{"formula": "aqueous conversion of [Bi(C3H4N2)(H2O)7]³⁺ (dodecahedral, singlet, ligand bound by 1 ring N, protonated at ring N) to [Bi(C3H4N2)(H2O)6]³⁺ (pentagonal bipyramidal, singlet, ligand bound by 1 ring N, protonated at ring N)", "case": "balanced by liquid water; ligand, in any protonation state: pyrazole", "xc": "LC-ωPBE-D3(BJ)/SMD//B3LYP-D4 with no outer waters", "remark": "not checked against measurements", "standard Gibbs energy change at 25 °C [kJ/mol]": 7.3}
{"formula": "the aqueous conversion of [Zr(H2O)8]⁴⁺ (square antiprismatic, singlet) to [Zr(H2O)9]⁴⁺ (tricapped trigonal prismatic, singlet)", "case": "balanced by liquid water", "xc": "LC-ωPBE-D3(BJ)/SMD//B3LYP-D4 with no outer waters", "remark": "not checked against measurements", "standard Gibbs energy change at 25 °C [kJ/mol]": 35.6}
{"formula": "aqueous conversion of [Ru(C4H4O5)(H2O)4]⁺ (octahedral, doublet, ligand bound by 1 alcohol O and 1 carboxyl O, protonated at carboxyl O) to [Ru(C4H5O5)(OH)(H2O)4]⁺ (octahedral, doublet, ligand bound by 1 carboxyl O, protonated at alcohol O and carboxyl O)", "case": "balanced by liquid water; ligand, in any protonation state: L-malate", "xc": "LC-ωPBE-D3(BJ)/SMD//B3LYP-D4 with no outer waters", "remark": "not checked against measurements", "standard Gibbs energy change at 25 °C [kJ/mol]": 29.7}
{"formula": "the aqueous conversion of [Ga(C4H5NO4)(H2O)3]⁺ (octahedral, singlet, ligand bound by 1 amine N and 2 carboxyl O) to [Ga(C4H6NO4)(OH)(H2O)3]⁺ (octahedral, singlet, ligand bound by 1 amine N and 1 carboxyl O, protonated at carboxyl O)", "case": "balanced by liquid water; ligand, in any protonation state: iminodiacetate", "xc": "ωB97M-V/SMD//B3LYP-D4 with no outer waters", "remark": "not checked against measurements", "standard Gibbs energy change at 25 °C [kJ/mol]": 42.7}
{"formula": "aqueous reaction of the singlet octahedral complex [ZrF3(OH)2(H2O)]⁻ to give the singlet trigonal-bipyramidal complex [ZrF3(OH)2]⁻", "case": "water gained or lost referenced to the liquid", "xc": "PBE0-D3(BJ)/SMD//B3LYP-D4 with no outer waters", "remark": "not checked against measurements", "standard Gibbs energy change at 25 °C [kJ/mol]": 4.7}
{"formula": "aqueous conversion of [VOCl(OH)2(H2O)]⁻ (trigonal bipyramidal, doublet) to [VOCl(OH)2]⁻ (tetrahedral, doublet)", "case": "water gained or lost referenced to the liquid", "xc": "ωB97M-V/SMD//B3LYP-D4 with no outer waters", "remark": "not checked against measurements", "standard Gibbs energy change at 25 °C [kJ/mol]": 16.9}
{"formula": "the aqueous conversion of [Bi(C2H3O2)(H2O)6]²⁺ (dodecahedral, singlet, ligand bound by 2 carboxyl O) to [Bi(C2H3O2)(H2O)7]²⁺ (square antiprismatic, singlet, ligand bound by 1 carboxyl O)", "case": "balanced by liquid water; ligand, in any protonation state: acetate", "xc": "ωB97M-V/SMD//B3LYP-D4 with 12 explicit outer waters and a learned potential's vibrations", "remark": "not checked against measurements; unsure by about 10 kJ/mol; a structure keeps a stray imaginary mode", "standard Gibbs energy change at 25 °C [kJ/mol]": 11.0}
{"formula": "aqueous conversion of [Ru(C6H4O2)(H2O)4]⁺ (octahedral, doublet, ligand bound by 2 phenolic O) to [Ru(C6H5O2)(OH)(H2O)4]⁺ (octahedral, doublet, ligand bound by 1 phenolic O, protonated at phenolic O)", "case": "balanced by liquid water; ligand, in any protonation state: catecholate", "xc": "PBE0-D3(BJ)/SMD//B3LYP-D4 with no outer waters", "remark": "not checked against measurements", "standard Gibbs energy change at 25 °C [kJ/mol]": 34.7}